Calculated properties

- InMgAgTe$_{3}$ (Cm, monoclinic): HSE06 with spin-orbit coupling where it matters, at 300 K density of states effective mass of holes calculated with the HSE06 hybrid functional 0.57 m0
- InMgAgSe$_{3}$ (Cm, monoclinic): HSE06 with spin-orbit coupling where it matters, at 300 K density of states effective mass of holes calculated with the HSE06 hybrid functional 2.23 m0
- MoMg$_{3}$N$_{4}$ (Pmn2$_{1}$, orthorhombic): HSE06 with spin-orbit coupling where it matters, at 300 K density of states effective mass of holes calculated with the HSE06 hybrid functional 3.90 m0
- AgOF (P-1, triclinic): HSE06 with spin-orbit coupling where it matters, at 300 K (remark: without spin-orbit coupling) density of states effective mass of holes calculated with the HSE06 hybrid functional 3.13 m0